Compound & Symmetry & Case & Method & Remark & ΔE$_{f}$ [eV/atom] \\
\hline
rhombohedral Al$_{2}$As$_{3}$Ga$_{5}$Sb$_{4}$ & #160 & - & PBEsol & - & -0.19 \\
orthorhombic Sb$_{3}$SeY$_{4}$ & #25 & - & PBEsol & - & -1.28 \\
tetragonal AsSc$_{4}$SeTe$_{2}$ & #139 & - & r2SCAN & - & -1.47 \\
orthorhombic La-Fe-Cu-Al compound LaFeCuAl$_{5}$ & #44 & - & mBEEF & doubtful: it includes the strain energy of another functional's geometry & -0.38 \\
quaternary Heusler CoMnRhSn & #216 & - & PBEsol & - & -0.24 \\
Sn4N & Cmce & - & MACE-MPA-0 (machine-learned potential) & - & 0.38 \\
tetragonal Y-Ta-Pb compound YTaPb & #129 & - & r2SCAN & - & -0.26 \\
cubic molybdenum gold selenide (Mo$_{2}$AuSe$_{4}$) & #227 & - & PBEsol & not the ground state & -0.08 \\
Hg2SSe & R3m & R3m order with 38% unlike pairs & PET-OMat-S (machine-learned potential) & - & -0.15 \\
Ca2NdRuO6 & Fm-3m & - & PBEsol & doubtful & -2.34 \\
tetragonal Se$_{2}$Sr$_{2}$Te & #139 & - & r2SCAN & - & -1.75 \\
monoclinic ordered PdGe$_{0.5}$Si$_{0.5}$ & #4 & - & LDA & doubtful: it includes the strain energy of another functional's geometry & -0.40 \\